compound  space group  functional  shear modulus [GPa]  Young's modulus [GPa]
Os1 Ru3 Si2 Zr2  R3m  r2SCAN  112  292
Ba2 Ni7 S2 Sb8 Sc8  P-4m2  PBEsol  51  128
Ba5 Ga2  Ibam  r2SCAN+rVV10  10  26
Al1 B2 W2  Pmmn  r2SCAN  183  450
Cd16 Pd1 Te16  R3m  r2SCAN  14  37
N4 Si1 Sn1 Sr2  P2_1  r2SCAN  56  145
CuAlCl4  P-42c  r2SCAN+rVV10  10  25
B2 Be1 Si1  I4_1/amd  r2SCAN  160  366
O26 Sr23  P4mm  r2SCAN  47  118
Ce1 Se3 Tb1  Fddd  r2SCAN  23  58
C4 Sc1 Zr3  Pm-3m  r2SCAN  146  357
YBi14MoAs8S12  Cm  r2SCAN+rVV10  25  63
C2 Hf9 N8  P-1  r2SCAN  171  416
Sb3 Se3 Te1  I-43m  r2SCAN+rVV10  12  31
Ba1 F7 V1  Pa-3  r2SCAN  24  63
CaLa3N  Pm-3m  r2SCAN+rVV10  21  56
Au1 Ga7 Gd8 O24  P-1  r2SCAN  76  199
B2 O5 Sn1  P2_1/c  r2SCAN  99  256
Ga1 Nb1 Rh2  I4/mmm  r2SCAN  77  208
Hg2Ru2O7  Fd-3m  r2SCAN  83  216
Mg1 Se1 Si1 Sr4 Te2  P4/nmm  r2SCAN+rVV10  27  65
Cu4Ir8Te15  P3m1  r2SCAN+rVV10  29  76
BaRuGa3  Pm-3m  r2SCAN  47  119
Pd5 Se2  C2/c  r2SCAN  26  72
BaMgO2  P3121  r2SCAN+rVV10  43  111
F4 Mn1 Zn1  P2_1/c  r2SCAN+U  36  94
Ge6 Lu4 Rh7  Im-3m  r2SCAN  90  226
As1 Au1 C2 Ta3  P2_1/m  PBEsol  70  189
tetragonal scheelite bismuth vanadate  -  r2SCAN  47  126
Cd1 S3 Zn2  Cc  r2SCAN+rVV10  27  73
Bi2 Hf2 Ru1  I4/mmm  r2SCAN  18  47
B6 O12 W1  R-3  PBEsol  22  55